First-principles data

DFT-PBE predicts that cubic Ba2RuNbO6 (space group Fm-3m) has a density of states N(E) averaged over approximately E_F ± 0.2 eV of 0.344 states/eV per atom, a DOS spin polarization near E_F of -86.76 % and a largest atomic spin magnetic moment of 0.606 μB. SevenNet-l3i5 (machine-learned potential) gives hexagonal Zr4AlN3 (space group P63/mmc) a G_VRH of 77.33 GPa, a modulus of elasticity (Hill average) of 204.1 GPa, an elastic tensor component C11 of 296.4 GPa, an elastic tensor component C12 of 136.3 GPa, an elastic tensor component C13 of 134.8 GPa and an elastic tensor component C33 of 293.5 GPa.